Simulation summary

PBEsol0 predicts that monoclinic Rb$_{4}$HCl$_{2}$Br [No. 10] has a calculated smallest direct gap of 5.330 eV.